Task: estimate the RPBE result for the point defect N_O in BCT-zinc(II) oxide (sublattice concentration 1/16) (remark: doubtful: it includes the strain energy of another functional's geometry).
Answer: substitution energy 4.48 eV

Task: estimate the TPSS result for Pb substituting for Sn in δ-AuSn (P63/mmc) (1 in 16) (remark: doubtful: it includes the strain energy of another functional's geometry).
Answer: substitution energy 0.30 eV

Task: estimate the DFT (PBEsol) result for the point defect Sn_Ga in tetragonal InGaAl2N4 (P-42m, No. 111) (+1% biaxial strain in the (001) plane, 1/4 doping).
Answer: substitution energy 2.36 eV

Task: estimate the SevenNet-0+D3(BJ) (machine-learned potential) result for the point defect Se_P in tetragonal Al2AsP (P-4m2, No. 115) (sublattice concentration 1/8).
Answer: substitution energy -0.30 eV

Q: What does DFT (PBEsol) give for Bi substituting for Ge in ScTaGe2Te2 (P4mm) (1 in 8)?
A: The substitution energy is 1.16 eV.

Q: What does SCAN give for Al substituting for Si in SnSi4Ge5 (I-4) (1 in 12) (remark: doubtful: it includes the strain energy of another functional's geometry)?
A: The substitution energy is 0.34 eV.

Q: What does r2SCAN+rVV10 give for the point defect Al_B in cubic lanthanum hexaboride (LaB6) (Pm-3m, No. 221) (sublattice concentration 1/24) (remark: doubtful: it includes the strain energy of another functional's geometry)?
A: The substitution energy is 3.83 eV.

Q: What does DFT-LDA give for the point defect Sb_Ge in tetragonal SnSiGe2 (I-42d, No. 122) (sublattice concentration 1/16) (remark: doubtful)?
A: The substitution energy is 0.80 eV.

Q: What does MACE-MPA-0 (machine-learned potential) give for the point defect Ga_Si (site 3 of 3) in trigonal Sn2Ge3Si3 (P3m1, No. 156) (sublattice concentration 1/12)?
A: The substitution energy is -0.16 eV.

Q: What does DFT (PBEsol) give for the point defect O_N in hexagonal HfNbN2 (P-6m2, No. 187) (sublattice concentration 1/18)?
A: The substitution energy is -1.00 eV.

Task: estimate the r2SCAN+rVV10 result for Ge substituting for Sn in Fe3Sn (P63/mmc) (1 in 6) (remark: doubtful: it includes the strain energy of another functional's geometry).
Answer: substitution energy -0.14 eV

Task: estimate the PBE+D3(BJ) result for the point defect N_O (site 2 of 6) in monoclinic MgCdZn6O8 (Cm, No. 8) (sublattice concentration 1/16) (remark: doubtful: it includes the strain energy of another functional's geometry).
Answer: substitution energy 4.68 eV

Task: estimate the DFT (PBE) result for Ga substituting for Li in Li (P-3m1) (1 in 72) (remark: doubtful: it includes the strain energy of another functional's geometry).
Answer: substitution energy -0.80 eV

Q: What does MACE-MPA-0 (machine-learned potential) give for Al substituting for Si in HfSiC2 (R3m) (1 in 7)?
A: The substitution energy is 0.03 eV.

Task: estimate the DFT (r2SCAN) result for Zn substituting for In (next to 1 Au, 10 Co and 3 In) in Co7AuIn4 (P2/m) (1 in 8).
Answer: substitution energy -0.55 eV

Task: estimate the DFT (PBEsol) result for the point defect O_F in trigonal Li2F (P-3m1, No. 164) (sublattice concentration 1/9) (remark: doubtful: it includes the strain energy of another functional's geometry).
Answer: substitution energy -0.07 eV

Task: estimate the MACE-MPA-0+D3(BJ) (machine-learned potential) result for the point defect C_N in cubic germanium(IV) nitride (Ge3N4) (I-43d, No. 220) (sublattice concentration 1/16).
Answer: substitution energy 2.28 eV

Q: What does DFT (PBE) give for the point defect Cu_Cd in trigonal CdAl2HfO6 (P-3m1, No. 164) (sublattice concentration 1/4)?
A: The substitution energy is 2.03 eV.

Q: What does DFT (PBE) give for Nb substituting for Ti in Ge2TiSnO6 (R3m) (1 in 4)?
A: The substitution energy is 1.24 eV.

Task: estimate the DFT (PBE) result for the point defect Al_Ni in trigonal Co2NiSi6 (P-3m1, No. 164) (sublattice concentration 1/4) (remark: doubtful: it includes the strain energy of another functional's geometry).
Answer: substitution energy 2.75 eV

Q: What does DFT (PBEsol) give for the point defect Al_Mo in tetragonal MoSiC2 (P-4m2, No. 115) (sublattice concentration 1/8)?
A: The substitution energy is -1.72 eV.

Q: What does MACE-MPA-0 (machine-learned potential) give for the point defect Ag_Pt in cubic Mo6IrPt (Pm-3, No. 200) (sublattice concentration 1/4)?
A: The substitution energy is 2.16 eV.

Q: What does DFT (PBE) give for Ge substituting for Sb (site 3 of 5) in Ga3Al3AsSb5 (P1) (1 in 10) (remark: doubtful: it includes the strain energy of another functional's geometry)?
A: The substitution energy is 0.74 eV.

Task: estimate the PET-OMAD-S (machine-learned potential) result for Zr substituting for Ti in TaTiCN (P4/mmm) (1 in 8).
Answer: substitution energy 0.33 eV